Simulation summary

Q: What does r2SCAN give for Y5MgRh6 (space group No. 71)?
A: The elastic constant (C44) is 42.7 GPa, the elastic constant (C55) is 49.3 GPa and the elastic constant (C66) is 41.3 GPa.

Q: What does r2SCAN give for NiAs-type nickel bismuthide?
A: The elastic constant (C11) is 150 GPa, the elastic constant (C12) is 74.0 GPa, the elastic constant (C13) is 81.4 GPa, the elastic constant (C33) is 144 GPa and the elastic constant (C44) is 52.3 GPa.

Q: What does r2SCAN give for Y5SeS5 (space group C2/m)?
A: The elastic constant (C44) is 30.1 GPa, the elastic constant (C55) is 63.3 GPa, the elastic constant (C66) is 30.9 GPa, the elastic constant (C15) is -19.3 GPa, the elastic constant (C25) is 1.3 GPa and the elastic constant (C35) is 24.4 GPa.

Task: estimate the r2SCAN+rVV10 result for BiIn3Te6 (space group No. 11).
Answer: elastic constant (C11) 46.2 GPa, elastic constant (C12) 14.9 GPa, elastic constant (C13) 12.5 GPa, elastic constant (C22) 80.3 GPa, elastic constant (C23) 17.7 GPa and elastic constant (C33) 29.8 GPa

Q: What does r2SCAN give for Ca3Au4Al2 (space group C2/m)?
A: The elastic constant (C11) is 79.2 GPa, the elastic constant (C12) is 67.6 GPa, the elastic constant (C13) is 48.5 GPa, the elastic constant (C22) is 119 GPa, the elastic constant (C23) is 52.3 GPa and the elastic constant (C33) is 99.1 GPa.

Q: What does r2SCAN give for KAu(N3)4 (space group No. 15)?
A: The elastic constant (C46) is 5.2 GPa.

Q: What does r2SCAN+rVV10 give for InSb4Te7 (space group P-3m1)?
A: The elastic constant (C11) is 68.2 GPa, the elastic constant (C12) is 28.7 GPa, the elastic constant (C13) is 21.2 GPa, the elastic constant (C33) is 38.5 GPa, the elastic constant (C44) is 21.2 GPa and the elastic constant (C14) is 10.8 GPa.

Task: estimate the r2SCAN result for NdMo2SbO9 (space group No. 15).
Answer: elastic constant (C44) 31.5 GPa, elastic constant (C55) 23.7 GPa, elastic constant (C66) 24.7 GPa, elastic constant (C15) -4.7 GPa, elastic constant (C25) -0.1 GPa and elastic constant (C35) -2.9 GPa

Q: What does r2SCAN give for NaEr(PO4)F (space group No. 12)?
A: The elastic constant (C11) is 207 GPa, the elastic constant (C12) is 52.3 GPa, the elastic constant (C13) is 97.3 GPa, the elastic constant (C22) is 271 GPa, the elastic constant (C23) is 59.6 GPa and the elastic constant (C33) is 201 GPa.

Task: estimate the r2SCAN result for SrNiCuSi (space group P-3m1).
Answer: elastic constant (C11) 194 GPa, elastic constant (C12) 64.2 GPa, elastic constant (C13) 22.2 GPa, elastic constant (C33) 124 GPa, elastic constant (C44) 17.9 GPa and elastic constant (C14) -0.5 GPa

Task: estimate the r2SCAN result for La3CuO6 (space group No. 36).
Answer: elastic constant (C11) 180 GPa, elastic constant (C12) 71.9 GPa, elastic constant (C13) 83.5 GPa, elastic constant (C22) 174 GPa, elastic constant (C23) 83.7 GPa and elastic constant (C33) 222 GPa

Q: What does r2SCAN give for Ag5Zn7 (space group No. 12)?
A: The elastic constant (C11) is 119 GPa, the elastic constant (C12) is 95.6 GPa, the elastic constant (C13) is 78.3 GPa, the elastic constant (C22) is 134 GPa, the elastic constant (C23) is 73.4 GPa and the elastic constant (C33) is 168 GPa.